{"compound": "NaTlFe2Se4", "space_group": "C2", "system": "on the lattice of NaTlFe2S4", "method": "DFT-PBEsol", "lowest zone-center optical phonon frequency (negative if imaginary) [cm⁻¹]": 35.46}
{"compound": "ordered Cs₀.₅Rb₀.₅Te", "space_group": "Pmc2₁", "system": "(001) in-plane biaxial strain of -2%", "method": "DFT-HSE06", "lowest zone-center optical phonon frequency (negative if imaginary) [cm⁻¹]": 27.03}
{"compound": "ordered Mn₂Ga₀.₅Al₀.₅", "space_group": "Cmmm", "system": "(001) in-plane biaxial strain of -2.4%", "method": "DFT-PBEsol", "lowest zone-center optical phonon frequency (negative if imaginary) [cm⁻¹]": 207.6}
{"compound": "In₃Ga₂N₄As", "space_group": "R3m", "system": "uniaxial strain ∥ [0001]: +2.25%", "method": "DFT-r2SCAN", "lowest zone-center optical phonon frequency (negative if imaginary) [cm⁻¹]": 45.90}
{"compound": "WAl", "space_group": "P4/mmm", "system": "same cell size and shape as TiAl", "method": "SevenNet-0 (machine-learned potential)", "lowest zone-center optical phonon frequency (negative if imaginary) [cm⁻¹]": -37.30}
{"compound": "Zn₂SiO₄ phase II", "method": "MACE-MPA-0 (machine-learned potential)", "lowest zone-center optical phonon frequency (negative if imaginary) [cm⁻¹]": 101.7}
{"compound": "Ni2PtAg3Bi6", "space_group": "R-3", "system": "-1% biaxial strain in the (0001) plane", "method": "PET-OMAD-S (machine-learned potential)", "lowest zone-center optical phonon frequency (negative if imaginary) [cm⁻¹]": 46.00}
{"compound": "cubic MgO₂", "system": "(001) in-plane biaxial strain of -4.5%", "method": "HISS", "lowest zone-center optical phonon frequency (negative if imaginary) [cm⁻¹]": 212.3}